a 3-atom Ir cluster on TiN(111), with a full layer of O in the places of the next N, lowest flat-lying form by r²SCAN+rVV10 (remark: the flat form may be barely stable, or a saddle; an idealized termination) => min. d(Ir–Ir), intracluster 2.38 Å, distance to the nearest surface O atom 2.01 Å, cluster charge by Bader (QTAIM) partitioning 0.66 e, μ_spin(cluster), Hirshfeld 3.0 μ_B, cluster adhesion energy referenced to the unrelaxed gas-phase cluster in its supported shape (positive means bound) 2.89 eV